Simulation summary

## Ru<sub>3</sub>Rh<sub>4</sub> intermetallic (C2/m), (100) slab, d<sub>slab</sub> = 4.5 Å
DFT-LDA results
density of states N(E) averaged over approximately E<sub>F</sub> ± 0.2 eV: 1.618 states/eV per atom

## InGaAlAs3 (P3m1), neutral Al vacancy, 24-atom cell
r²SCAN results
average outward breathing displacement of the defect's nearest neighbours: -0.111 Å
maximum host-atom displacement Δr<sub>max</sub>: 0.210 Å

## CuO (P42/mmc), (101) surface, 7.6 Å film
GGA-PBE results
remark: doubtful: it includes the strain energy of another functional's geometry
surface formation energy: 0.87 J/m^2

## tin carbide (SnC) (C2/m)
rev-vdW-DF2 results
density of states N(E) averaged over approximately E<sub>F</sub> ± 0.4 eV: 0.151 states/eV per atom

## FePdSn<sub>3</sub>Pb intermetallic (C2)
GGA-PBE results
remark: doubtful: it includes the strain energy of another functional's geometry
enthalpy of mixing ΔH<sub>mix</sub> from the I422 end members FePdPb<sub>4</sub> and FePdSn<sub>4</sub>: 17.20 meV atom⁻¹

## SrZrO3 (Pnma), (100) surface, 8.8 Å film
MACE-MPA-0 (machine-learned potential) results
surface formation energy: 1.09 J/m^2

## rock-salt CaSe (Fm-3m), As on the Se site, on 1 of 16 sublattice sites
r²SCAN results
substitution energy E<sub>sub</sub>: 3.27 eV

## zinc-blende AlP, (110) slab, d<sub>slab</sub> = 5.8 Å
SCAN results
EA: 5.10 eV